slab of Si(110) whose top-layer atoms are each capped with one H, etch step (*Si)(*SiH)2SiBr + H2O(g) → (*Si)(*SiH)SiBr(OH) + *SiH2 (H2O breaking the Si-Si chain bond), 1.25 nm² cell by r2SCAN+rVV10 => change Δp in the outward component of the cell's electric dipole moment from the starting surface to the activated complex -0.04 e Å, q_Hirshfeld(reacting O, TS) -0.21 e, q_Hirshfeld(reacting H, TS) 0.02 e, outward dipole moment of the cell with the products adsorbed, relative to the unreacted surface 0.08 e Å